First-principles data

amorphous SiO2 with 4.1 OH per nm², reaction Ru(acac)2(CO)2 → Ru(acac)2(CO)* + CO (Ru(acac)2(CO)2 = bis(acetylacetonato)dicarbonylruthenium) at a full inhibitor layer of acetic acid (bound by AcOH + OH* → C2H3O2* + H2O; 3.4 per nm²), less one molecule per cell,, 1.45 nm² cell, gas at 10 Pa / transition-state theory on rev-vdW-DF2//r2SCAN+rVV10 (remark: not checked against measurements; one patch of a glass that a learned potential made; the slab has a lower form; with estimated vibrations) / log10 of the net rate per site in s⁻¹, ignoring competing reactions (150 °C): -20.3 / log10 of the net rate per site in s⁻¹, ignoring competing reactions (250 °C): -17.2 / log10 of the net rate per site in s⁻¹, ignoring competing reactions (350 °C): -15.0
amorphous Si3N4 with 4.3 NH2 and 4.3 NH per nm², reaction Ru(chd)(CO)3 → RuC9H8O3(NH2)* (in which the surface's Si-N bond parts, with what it took from the surface in brackets; Ru(chd)(CO)3 = tricarbonyl(1,3-cyclohexadiene)ruthenium) at a full inhibitor layer of acetylacetone (enol) (bound by Hacac + NH2* → C5H7O2* + NH3; 3.4 per nm²), 1.16 nm² cell, gas at 10 Pa / transition-state theory on HSE06-D3(BJ)//r2SCAN+rVV10 (remark: not checked against measurements; from a constrained structure, not a true saddle; its edge-sharing tetrahedra may be unusually reactive; one patch of a glass that a learned potential made; the final products' energy is unknown; the slab has a lower form; with estimated vibrations) / log10 of the net rate per site in s⁻¹, ignoring competing reactions (150 °C): -51.9 / log10 of the net rate per site in s⁻¹, ignoring competing reactions (250 °C): -42.6 / log10 of the net rate per site in s⁻¹, ignoring competing reactions (350 °C): -36.2